Computed values

We ran r2SCAN meta-GGA on the La–vacancy complex (La_{Sr}–V_{Ti}) in tetragonal SrTiO₃ (defect charge of -3) (remark: such values missed their lab check, which had only other elements) and found that its initial-state E_B(defective) − E_B(pristine) for Ti 2p, averaged over 2 atoms 3.3 Å from the defect center is -0.52 eV, its initial-state Sr 3d core-level shift ΔE_B with respect to the perfect crystal for the atom at 4.0 Å from the defect centre is 0.08 eV and its initial-state E_B(defective) − E_B(pristine) for Ti 2p, averaged over 3 atoms 4.9 Å from the defect center is -0.63 eV.